Computed values

| crystal | case | method | remark | result |
|---|---|---|---|---|
| substrate-free HfO2 film with a thickness of 6 cation layers, cut parallel to the (100) plane of the polar Pca21 crystal | polar axis c, 1×2 cell, bare, doped with 1 Ti for Hf per 51 Å² cell, dopants in the outermost cation layer | one-shot HSE06 on r²SCAN+rVV10 orbitals and geometries | not checked against measurements | solution energy (taking up rutile TiO2 and giving off monoclinic HfO2) -0.713 eV per Ti |
| substrate-free Hf0.5Zr0.5O2 film with a thickness of 6 cation layers, cut parallel to the (001) plane of the polar Pca21 crystal | polar axis c, Hf and Zr in alternate planes, 1×2 cell, with 2 × (OH⁻ added on the positive face and H⁺ added on the negative face), doped with 1 Ti for Hf per 53 Å² cell, dopants in the middle layers | PBEsol on r²SCAN+rVV10 geometries | not checked against measurements | solution energy (taking up rutile TiO2 and giving off monoclinic HfO2) 0.195 eV per Ti |
| a free-standing (-111) film of 6 cation layers cut from monoclinic (P21/c) ZrO2 | bare, doped with 1 Ti for Zr per 44 Å² cell, dopants in the outermost cation layer | one-shot HSE06 on r²SCAN+rVV10 orbitals and geometries | not checked against measurements | solution energy (taking up rutile TiO2 and giving off monoclinic ZrO2) 0.221 eV per Ti |